DFT results

| Crystal | Symmetry | Method | Remark | Energy of mixing from Ga3P2Sb and Ga3N2Sb in the Cm structure [meV/atom] |
|---|---|---|---|---|
| Ga6P3NSb2 | Cm | r2SCAN+SOC | doubtful: it includes the strain energy of another functional's geometry | 59.45 |